When ordered Sn0.5Ge0.5Si2N4 in Pm (-3% axial strain in the [001] direction) is calculated with DFT (PBEsol), the maximum first-shell bond length around nitrogen is 1.995 Å and the average transverse strain is 0.774 %.

When ordered Sc0.6Al0.4N in Immm is calculated with DFT (PBEsol), the maximum first-shell bond length around nitrogen is 2.244 Å.

We ran r2SCAN meta-GGA on HfZrMo2N4 in Pmm2 (-2% biaxial strain in the (001) plane) and found that its maximum first-shell bond length around nitrogen is 2.237 Å and its out-of-plane strain ε⊥ for the (001) orientation is 1.281 %.

When GaAl2B2N5 in Cm (+1% axial strain in the [001] direction) is calculated with DFT (PBEsol), the maximum first-shell bond length around nitrogen is 1.918 Å and the average transverse strain is -0.294 %.

We ran DFT (PBEsol) on Ga5N2As3 in C2 (ε_biax = -1% in the (100) plane) and found that its maximum first-shell bond length around nitrogen is 2.025 Å and its out-of-plane strain ε⊥ for the (100) orientation is 0.862 %.

We ran DFT (PBEsol) on TaNO in C2/m (+1.5% uniaxial strain along [010]) and found that its maximum first-shell bond length around nitrogen is 2.189 Å and its average transverse strain is -0.434 %.

When In4GaAlN6 in Cm (+1% uniaxial strain along [001]) is calculated with DFT (PBEsol), the maximum first-shell bond length around nitrogen is 2.176 Å and the average transverse strain is -0.328 %.

We ran DFT (PBE) on ordered In0.75Ga0.25N in Pm (ε_biax = -0.75% in the (001) plane) and found that its maximum first-shell bond length around nitrogen is 2.227 Å and its out-of-plane strain ε⊥ for the (001) orientation is 0.598 %.

When YInGaN3 in C2/m (under 6 GPa pressure) is calculated with DFT (PBEsol), the maximum first-shell bond length around nitrogen is 2.475 Å and the ΔV/V is -3.179 %.

When InGaAlN3 in Cm (ε_biax = -1.5% in the (001) plane) is calculated with DFT (PBEsol), the maximum first-shell bond length around nitrogen is 2.134 Å and the out-of-plane strain ε⊥ for the (001) orientation is 1.284 %.

We ran DFT (PBE) on Ti5CN4 in Immm (-1.6% uniaxial strain along [001]) and found that its maximum first-shell bond length around nitrogen is 2.142 Å and its average transverse strain is 0.361 %.

We ran DFT (PBE) on Si9Ge3N16 in P1 (-1% biaxial strain in the (100) plane) and found that its maximum first-shell bond length around nitrogen is 1.861 Å and its out-of-plane strain ε⊥ for the (100) orientation is 0.594 %.

We ran DFT (PBE) on Ga6N5P in Cm (ε_biax = +2% in the (001) plane) and found that its maximum first-shell bond length around nitrogen is 2.074 Å and its out-of-plane strain ε⊥ for the (001) orientation is -1.402 %.

We ran DFT (PBE) on ordered Hf0.25Zr0.25Ti0.5N in Pmmm (ε_biax = -0.8% in the (010) plane) and found that its maximum first-shell bond length around nitrogen is 2.224 Å and its out-of-plane strain ε⊥ for the (010) orientation is 0.307 %.

When ordered In0.75Al0.25N in Cm (ε_biax = +1.5% in the (001) plane) is calculated with r2SCAN meta-GGA, the maximum first-shell bond length around nitrogen is 2.230 Å and the out-of-plane strain ε⊥ for the (001) orientation is -1.383 %.

We ran DFT (PBEsol) on GeSiN2O in Cm (-1% biaxial strain in the (001) plane) and found that its maximum first-shell bond length around nitrogen is 1.834 Å and its out-of-plane strain ε⊥ for the (001) orientation is 0.244 %.

We ran r2SCAN meta-GGA on HfTiN in Pmn21 (+1.6% axial strain in the [010] direction) and found that its maximum first-shell bond length around nitrogen is 2.230 Å and its average transverse strain is -0.646 %.

When ordered Hf0.6Zr0.4N in Immm (ε_biax = +1% in the (100) plane) is calculated with r2SCAN meta-GGA, the maximum first-shell bond length around nitrogen is 2.319 Å and the out-of-plane strain ε⊥ for the (100) orientation is -0.686 %.

We ran DFT-LDA on ordered W0.5Mo0.5N in Pmm2 and found that its maximum first-shell bond length around nitrogen is 2.194 Å.

When InGaAl6N8 in Pm (-1.2% uniaxial strain along [010]) is calculated with DFT (PBEsol), the maximum first-shell bond length around nitrogen is 2.134 Å and the average transverse strain is 0.298 %.

When HfZr3Ti2N6 in Amm2 is calculated with r2SCAN meta-GGA, the maximum first-shell bond length around nitrogen is 2.371 Å.

We ran DFT (PBE) on ZrNb2N3 in Immm (ε_biax = -1.2% in the (100) plane) and found that its maximum first-shell bond length around nitrogen is 2.297 Å and its out-of-plane strain ε⊥ for the (100) orientation is 0.892 %.

We ran DFT (PBEsol) on TaNb3CN3 in Pmm2 (+1% uniaxial strain along [001]) and found that its maximum first-shell bond length around nitrogen is 2.282 Å and its average transverse strain is -0.236 %.

When TaNb4N5 in Cm (-1% uniaxial strain along [001]) is calculated with r2SCAN meta-GGA, the maximum first-shell bond length around nitrogen is 2.239 Å and the average transverse strain is 0.218 %.